Calculated properties

Compound  Space group  Case  Functional  Result
NaAlSeS  Pna21  temperature: 300  DFT (r2SCAN)  lattice contribution to the thermal conductivity at 300 K, maximized over direction (Boltzmann equation, r2SCAN functional) 2.47 W/(m·K); average LTC at 300 K excluding isotope scattering, from r2SCAN Boltzmann transport calculations 2.00 W/(m·K); proportion of heat-carrying phonon scattering due to four-phonon interactions in an r2SCAN BTE calculation at 300 K 23 %; thermal-conductivity-weighted median phonon mean free path at 300 K from r2SCAN BTE calculations 53.0 nm
alpha-UNa2O4  -  temperature: 300  DFT (r2SCAN)  lattice contribution to the thermal conductivity at 300 K, maximized over direction (Boltzmann equation, r2SCAN functional) 7.89 W/(m·K); smallest principal value of the lattice thermal conductivity tensor at 300 K calculated with the r²SCAN functional 2.21 W/(m·K); lattice thermal conductivity anisotropy κ_max/κ_min at 300 K (r2SCAN) 3.6; average LTC at 300 K excluding isotope scattering, from r2SCAN Boltzmann transport calculations 4.13 W/(m·K); mean phonon Γ/ω (r2SCAN, 300 K) 3.5 %; r2SCAN BTE coherent share of κ_lat at 300 K 7 %
CaSO4  P6222  -  DFT (r2SCAN)  lattice contribution to the thermal conductivity at 300 K, maximized over direction (Boltzmann equation, r2SCAN functional) 3.49 W/(m·K); thermal-conductivity-weighted median phonon mean free path at 300 K from r2SCAN BTE calculations 14.5 nm; average LTC at 300 K excluding isotope scattering, from r2SCAN Boltzmann transport calculations 2.72 W/(m·K); proportion of heat-carrying phonon scattering due to four-phonon interactions in an r2SCAN BTE calculation at 300 K 16 %
rhombohedral AlScO3  R3m, rhombohedral  temperature: 300  DFT (r2SCAN)  lattice contribution to the thermal conductivity at 300 K, maximized over direction (Boltzmann equation, r2SCAN functional) 22.42 W/(m·K); average LTC at 300 K excluding isotope scattering, from r2SCAN Boltzmann transport calculations 21.15 W/(m·K); proportion of heat-carrying phonon scattering due to four-phonon interactions in an r2SCAN BTE calculation at 300 K 4 %; thermal-conductivity-weighted median phonon mean free path at 300 K from r2SCAN BTE calculations 55.7 nm
elpasolite ScLiK2F6  -  temperature: 300  DFT (r2SCAN)  lattice contribution to the thermal conductivity at 300 K, maximized over direction (Boltzmann equation, r2SCAN functional) 1.88 W/(m·K); lattice contribution to the thermal conductivity along the least conducting axis at 300 K, calculated by solving the BTE with the r²SCAN functional 1.88 W/(m·K); ratio of κL in the most conductive direction to that in the least conductive at 300 K (Boltzmann transport, r²SCAN) 1.00; average LTC at 300 K excluding isotope scattering, from r2SCAN Boltzmann transport calculations 1.88 W/(m·K); mean fractional phonon linewidth at T = 300 K from r²SCAN Boltzmann transport calculations 7.8 %; thermal-conductivity-weighted median phonon mean free path at 300 K from r2SCAN BTE calculations 2.8 nm
monoclinic TiGa2ZnN4  P21, monoclinic  -  DFT (r2SCAN)  lattice contribution to the thermal conductivity at 300 K, maximized over direction (Boltzmann equation, r2SCAN functional) 48.42 W/(m·K); thermal-conductivity-weighted median phonon mean free path at 300 K from r2SCAN BTE calculations 310.1 nm; average LTC at 300 K excluding isotope scattering, from r2SCAN Boltzmann transport calculations 44.84 W/(m·K); proportion of heat-carrying phonon scattering due to four-phonon interactions in an r2SCAN BTE calculation at 300 K 4 %
orthorhombic TiCu2Cs2Te4  C222, orthorhombic  temperature: 300  r2SCAN+rVV10  lattice contribution to the thermal conductivity at 300 K, maximized over direction (Boltzmann equation, r2SCAN functional) 1.56 W/(m·K); lattice contribution to the thermal conductivity along the least conducting axis at 300 K, calculated by solving the BTE with the r²SCAN functional 1.07 W/(m·K); ratio of κL in the most conductive direction to that in the least conductive at 300 K (Boltzmann transport, r²SCAN) 1.45; average LTC at 300 K excluding isotope scattering, from r2SCAN Boltzmann transport calculations 1.37 W/(m·K); mean fractional phonon linewidth at T = 300 K from r²SCAN Boltzmann transport calculations 1.8 %; r2SCAN BTE coherent share of κ_lat at 300 K 5 %
beta-PtO2  -  temperature: 300, grain: 20  DFT (r2SCAN)  lattice contribution to the thermal conductivity at 300 K, maximized over direction (Boltzmann equation, r2SCAN functional) 192.05 W/(m·K); average LTC at 300 K excluding isotope scattering, from r2SCAN Boltzmann transport calculations 129.19 W/(m·K); proportion of heat-carrying phonon scattering due to four-phonon interactions in an r2SCAN BTE calculation at 300 K 3 %; thermal-conductivity-weighted median phonon mean free path at 300 K from r2SCAN BTE calculations 153.3 nm
cotunnite-type SrCl2  Pnma, orthorhombic  temperature: 300  r2SCAN+rVV10  lattice contribution to the thermal conductivity at 300 K, maximized over direction (Boltzmann equation, r2SCAN functional) 1.00 W/(m·K); lattice contribution to the thermal conductivity along the least conducting axis at 300 K, calculated by solving the BTE with the r²SCAN functional 0.94 W/(m·K); ratio of κL in the most conductive direction to that in the least conductive at 300 K (Boltzmann transport, r²SCAN) 1.07; average LTC at 300 K excluding isotope scattering, from r2SCAN Boltzmann transport calculations 0.98 W/(m·K); average frequency-normalised phonon broadening at 300 K from r2SCAN including dispersion interactions 5.4 %; proportion of κ_lat due to interband phonon tunnelling at 300 K (r2SCAN with vdW interactions) 26 %
delafossite CuCoO2  R-3m  temperature: 300, grain: 20  DFT (r2SCAN)  lattice contribution to the thermal conductivity at 300 K, maximized over direction (Boltzmann equation, r2SCAN functional) 110.12 W/(m·K); lattice contribution to the thermal conductivity along the least conducting axis at 300 K, calculated by solving the BTE with the r²SCAN functional 109.27 W/(m·K); ratio of κL in the most conductive direction to that in the least conductive at 300 K (Boltzmann transport, r²SCAN) 1.01; average LTC at 300 K excluding isotope scattering, from r2SCAN Boltzmann transport calculations 112.21 W/(m·K); mean fractional phonon linewidth at T = 300 K from r²SCAN Boltzmann transport calculations 1.2 %; r2SCAN BTE coherent share of κ_lat at 300 K 0.0 %
KTm2PS2  P-3m1  temperature: 300  DFT (r2SCAN)  lattice contribution to the thermal conductivity at 300 K, maximized over direction (Boltzmann equation, r2SCAN functional) 6.81 W/(m·K); average LTC at 300 K excluding isotope scattering, from r2SCAN Boltzmann transport calculations 5.36 W/(m·K); proportion of heat-carrying phonon scattering due to four-phonon interactions in an r2SCAN BTE calculation at 300 K 8 %; thermal-conductivity-weighted median phonon mean free path at 300 K from r2SCAN BTE calculations 32.2 nm
SrAl2As2  R-3m  temperature: 300, grain: 50  DFT (r2SCAN)  lattice contribution to the thermal conductivity at 300 K, maximized over direction (Boltzmann equation, r2SCAN functional) 12.08 W/(m·K); average LTC at 300 K excluding isotope scattering, from r2SCAN Boltzmann transport calculations 11.34 W/(m·K); proportion of heat-carrying phonon scattering due to four-phonon interactions in an r2SCAN BTE calculation at 300 K 8 %; thermal-conductivity-weighted median phonon mean free path at 300 K from r2SCAN BTE calculations 38.2 nm; lattice thermal conductivity along the a axis at 300 K from the Boltzmann transport equation with r2SCAN 12.08 W/(m·K); b-axis lattice thermal conductivity at 300 K from the Boltzmann transport equation with r2SCAN 12.08 W/(m·K)
ilmenite-type ZnTiO3  R-3  temperature: 300  DFT (r2SCAN)  lattice contribution to the thermal conductivity at 300 K, maximized over direction (Boltzmann equation, r2SCAN functional) 6.81 W/(m·K); average LTC at 300 K excluding isotope scattering, from r2SCAN Boltzmann transport calculations 6.50 W/(m·K); proportion of heat-carrying phonon scattering due to four-phonon interactions in an r2SCAN BTE calculation at 300 K 11 %; thermal-conductivity-weighted median phonon mean free path at 300 K from r2SCAN BTE calculations 38.1 nm
monoclinic TiCuCs3Se4  P2/c, monoclinic  temperature: 300  DFT (r2SCAN)  lattice contribution to the thermal conductivity at 300 K, maximized over direction (Boltzmann equation, r2SCAN functional) 0.50 W/(m·K); lattice contribution to the thermal conductivity along the least conducting axis at 300 K, calculated by solving the BTE with the r²SCAN functional 0.19 W/(m·K); ratio of κL in the most conductive direction to that in the least conductive at 300 K (Boltzmann transport, r²SCAN) 2.58; average LTC at 300 K excluding isotope scattering, from r2SCAN Boltzmann transport calculations 0.34 W/(m·K); mean phonon Γ/ω (r2SCAN, 300 K) 6.2 %; r2SCAN coherence fraction κC/(κP + κC) at 300 K 30 %
TiO2  I4/mmm  temperature: 300  DFT (r2SCAN)  lattice contribution to the thermal conductivity at 300 K, maximized over direction (Boltzmann equation, r2SCAN functional) 7.24 W/(m·K); average LTC at 300 K excluding isotope scattering, from r2SCAN Boltzmann transport calculations 5.46 W/(m·K); proportion of heat-carrying phonon scattering due to four-phonon interactions in an r2SCAN BTE calculation at 300 K 16 %; thermal-conductivity-weighted median phonon mean free path at 300 K from r2SCAN BTE calculations 19.9 nm
tetragonal SnIn2ZnN4  I-42m, tetragonal  temperature: 300  DFT (r2SCAN)  lattice contribution to the thermal conductivity at 300 K, maximized over direction (Boltzmann equation, r2SCAN functional) 50.27 W/(m·K); average LTC at 300 K excluding isotope scattering, from r2SCAN Boltzmann transport calculations 53.27 W/(m·K); proportion of heat-carrying phonon scattering due to four-phonon interactions in an r2SCAN BTE calculation at 300 K 6 %; thermal-conductivity-weighted median phonon mean free path at 300 K from r2SCAN BTE calculations 181.2 nm
monoclinic HgTl2S2  P21/c, monoclinic  temperature: 300  DFT (r2SCAN)  lattice contribution to the thermal conductivity at 300 K, maximized over direction (Boltzmann equation, r2SCAN functional) 0.57 W/(m·K); average LTC at 300 K excluding isotope scattering, from r2SCAN Boltzmann transport calculations 0.44 W/(m·K); proportion of heat-carrying phonon scattering due to four-phonon interactions in an r2SCAN BTE calculation at 300 K 22 %; thermal-conductivity-weighted median phonon mean free path at 300 K from r2SCAN BTE calculations 2.8 nm
tetragonal La2O2Te  I4/mmm, tetragonal  temperature: 300  DFT (r2SCAN)  lattice contribution to the thermal conductivity at 300 K, maximized over direction (Boltzmann equation, r2SCAN functional) 9.61 W/(m·K); lattice contribution to the thermal conductivity along the least conducting axis at 300 K, calculated by solving the BTE with the r²SCAN functional 3.96 W/(m·K); ratio of κL in the most conductive direction to that in the least conductive at 300 K (Boltzmann transport, r²SCAN) 2.43; average LTC at 300 K excluding isotope scattering, from r2SCAN Boltzmann transport calculations 7.86 W/(m·K); mean fractional phonon linewidth at T = 300 K from r²SCAN Boltzmann transport calculations 1.6 %; r2SCAN BTE coherent share of κ_lat at 300 K 1 %
rhombohedral MgCs4Br6  R-3c, rhombohedral  temperature: 300  DFT (r2SCAN)  lattice contribution to the thermal conductivity at 300 K, maximized over direction (Boltzmann equation, r2SCAN functional) 0.34 W/(m·K); average LTC at 300 K excluding isotope scattering, from r2SCAN Boltzmann transport calculations 0.28 W/(m·K); proportion of heat-carrying phonon scattering due to four-phonon interactions in an r2SCAN BTE calculation at 300 K 14 %; thermal-conductivity-weighted median phonon mean free path at 300 K from r2SCAN BTE calculations 7.2 nm
BiTaO4  Pnna  temperature: 300  DFT (r2SCAN)  lattice contribution to the thermal conductivity at 300 K, maximized over direction (Boltzmann equation, r2SCAN functional) 4.16 W/(m·K); average LTC at 300 K excluding isotope scattering, from r2SCAN Boltzmann transport calculations 3.44 W/(m·K); proportion of heat-carrying phonon scattering due to four-phonon interactions in an r2SCAN BTE calculation at 300 K 9 %; thermal-conductivity-weighted median phonon mean free path at 300 K from r2SCAN BTE calculations 8.4 nm
tetragonal ZnK2O2  I4/mmm, tetragonal  temperature: 300  DFT (r2SCAN)  lattice contribution to the thermal conductivity at 300 K, maximized over direction (Boltzmann equation, r2SCAN functional) 4.55 W/(m·K); lattice contribution to the thermal conductivity along the least conducting axis at 300 K, calculated by solving the BTE with the r²SCAN functional 3.08 W/(m·K); ratio of κL in the most conductive direction to that in the least conductive at 300 K (Boltzmann transport, r²SCAN) 1.48; average LTC at 300 K excluding isotope scattering, from r2SCAN Boltzmann transport calculations 3.62 W/(m·K); mean fractional phonon linewidth at T = 300 K from r²SCAN Boltzmann transport calculations 4.1 %; thermal-conductivity-weighted median phonon mean free path at 300 K from r2SCAN BTE calculations 12.4 nm
monoclinic NbSr2TlO6  P21/c, monoclinic  temperature: 300  DFT (r2SCAN)  lattice contribution to the thermal conductivity at 300 K, maximized over direction (Boltzmann equation, r2SCAN functional) 2.89 W/(m·K); average LTC at 300 K excluding isotope scattering, from r2SCAN Boltzmann transport calculations 2.68 W/(m·K); mean phonon Γ/ω (r2SCAN, 300 K) 4.2 %; r2SCAN coherence fraction κC/(κP + κC) at 300 K 19 %; proportion of heat-carrying phonon scattering due to four-phonon interactions in an r2SCAN BTE calculation at 300 K 11 %; thermal-conductivity-weighted median phonon mean free path at 300 K from r2SCAN BTE calculations 23.1 nm
HfTeSe  P3m1  temperature: 300  r2SCAN+D4  lattice contribution to the thermal conductivity at 300 K, maximized over direction (Boltzmann equation, r2SCAN functional) 9.00 W/(m·K); minimum over directions of the lattice thermal conductivity (LTC) at 300 K using r²SCAN with a dispersion correction 1.26 W/(m·K); ratio of κL in the most conductive direction to that in the least conductive at 300 K (Boltzmann transport, r²SCAN) 7.12; average LTC at 300 K excluding isotope scattering, from r2SCAN Boltzmann transport calculations 6.48 W/(m·K); mean fractional phonon linewidth at T = 300 K from r²SCAN Boltzmann transport calculations 1.9 %; thermal-conductivity-weighted median phonon mean free path at 300 K from r2SCAN BTE calculations 62.5 nm
chalcopyrite GaCuTe2  I-42d, tetragonal  temperature: 300  DFT (r2SCAN)  lattice contribution to the thermal conductivity at 300 K, maximized over direction (Boltzmann equation, r2SCAN functional) 11.79 W/(m·K); average LTC at 300 K excluding isotope scattering, from r2SCAN Boltzmann transport calculations 12.01 W/(m·K); proportion of heat-carrying phonon scattering due to four-phonon interactions in an r2SCAN BTE calculation at 300 K 15 %; thermal-conductivity-weighted median phonon mean free path at 300 K from r2SCAN BTE calculations 177.2 nm
orthorhombic Al2SrGeO6  Cmcm, orthorhombic  temperature: 300  DFT (r2SCAN)  lattice contribution to the thermal conductivity at 300 K, maximized over direction (Boltzmann equation, r2SCAN functional) 16.12 W/(m·K); smallest principal value of the lattice thermal conductivity tensor at 300 K calculated with the r²SCAN functional 7.50 W/(m·K); lattice thermal conductivity anisotropy κ_max/κ_min at 300 K (r2SCAN) 2.1; average LTC at 300 K excluding isotope scattering, from r2SCAN Boltzmann transport calculations 13.16 W/(m·K); mean phonon Γ/ω (r2SCAN, 300 K) 1.1 %; r2SCAN BTE coherent share of κ_lat at 300 K 3 %
rhombohedral RhF3  R-3c, rhombohedral  temperature: 300  DFT (r2SCAN)  lattice contribution to the thermal conductivity at 300 K, maximized over direction (Boltzmann equation, r2SCAN functional) 34.98 W/(m·K); smallest principal value of the lattice thermal conductivity tensor at 300 K calculated with the r²SCAN functional 22.04 W/(m·K); lattice thermal conductivity anisotropy κ_max/κ_min at 300 K (r2SCAN) 1.6; average LTC at 300 K excluding isotope scattering, from r2SCAN Boltzmann transport calculations 26.35 W/(m·K); mean phonon Γ/ω (r2SCAN, 300 K) 1.7 %; r2SCAN BTE coherent share of κ_lat at 300 K 2 %
monoclinic Cd2Rb2O3  P21/c, monoclinic  temperature: 300  DFT (r2SCAN)  lattice contribution to the thermal conductivity at 300 K, maximized over direction (Boltzmann equation, r2SCAN functional) 1.79 W/(m·K); average LTC at 300 K excluding isotope scattering, from r2SCAN Boltzmann transport calculations 1.45 W/(m·K); proportion of heat-carrying phonon scattering due to four-phonon interactions in an r2SCAN BTE calculation at 300 K 20 %; thermal-conductivity-weighted median phonon mean free path at 300 K from r2SCAN BTE calculations 7.1 nm
rhombohedral ordered NaNbTe0.5S1.5  R3m, rhombohedral  temperature: 300  DFT (r2SCAN)  lattice contribution to the thermal conductivity at 300 K, maximized over direction (Boltzmann equation, r2SCAN functional) 10.99 W/(m·K); smallest principal value of the lattice thermal conductivity tensor at 300 K calculated with the r²SCAN functional 1.72 W/(m·K); lattice thermal conductivity anisotropy κ_max/κ_min at 300 K (r2SCAN) 6.4; average LTC at 300 K excluding isotope scattering, from r2SCAN Boltzmann transport calculations 8.05 W/(m·K); mean phonon Γ/ω (r2SCAN, 300 K) 1.0 %; r2SCAN BTE coherent share of κ_lat at 300 K 1 %
CaZnAsF  P4/nmm  temperature: 300  r2SCAN+rVV10  lattice contribution to the thermal conductivity at 300 K, maximized over direction (Boltzmann equation, r2SCAN functional) 4.85 W/(m·K); minimum over directions of the lattice thermal conductivity (LTC) at 300 K using r²SCAN with a dispersion correction 2.84 W/(m·K); κ_lat anisotropy (most conductive over least conductive direction) at T = 300 K in r2SCAN with a dispersion correction 1.7; average LTC at 300 K excluding isotope scattering, from r2SCAN Boltzmann transport calculations 4.22 W/(m·K); average frequency-normalised phonon broadening at 300 K from r2SCAN including dispersion interactions 2.1 %; r2SCAN BTE coherent share of κ_lat at 300 K 5 %
M′-type TaSmO4  -  temperature: 300  DFT (r2SCAN)  lattice contribution to the thermal conductivity at 300 K, maximized over direction (Boltzmann equation, r2SCAN functional) 8.88 W/(m·K); average LTC at 300 K excluding isotope scattering, from r2SCAN Boltzmann transport calculations 7.52 W/(m·K); proportion of heat-carrying phonon scattering due to four-phonon interactions in an r2SCAN BTE calculation at 300 K 4 %; thermal-conductivity-weighted median phonon mean free path at 300 K from r2SCAN BTE calculations 36.4 nm; lattice thermal conductivity along the a axis at 300 K from the Boltzmann transport equation with r2SCAN 8.10 W/(m·K); b-axis lattice thermal conductivity at 300 K from the Boltzmann transport equation with r2SCAN 5.70 W/(m·K)
Dy2OS2  Pnma  temperature: 300  DFT (r2SCAN)  lattice contribution to the thermal conductivity at 300 K, maximized over direction (Boltzmann equation, r2SCAN functional) 6.99 W/(m·K); average LTC at 300 K excluding isotope scattering, from r2SCAN Boltzmann transport calculations 4.38 W/(m·K); proportion of heat-carrying phonon scattering due to four-phonon interactions in an r2SCAN BTE calculation at 300 K 5 %; thermal-conductivity-weighted median phonon mean free path at 300 K from r2SCAN BTE calculations 44.3 nm
tetragonal Th3LiAsO5  P4/nmm, tetragonal  temperature: 300  DFT (r2SCAN)  lattice contribution to the thermal conductivity at 300 K, maximized over direction (Boltzmann equation, r2SCAN functional) 10.12 W/(m·K); average LTC at 300 K excluding isotope scattering, from r2SCAN Boltzmann transport calculations 7.88 W/(m·K); proportion of heat-carrying phonon scattering due to four-phonon interactions in an r2SCAN BTE calculation at 300 K 4 %; thermal-conductivity-weighted median phonon mean free path at 300 K from r2SCAN BTE calculations 19.8 nm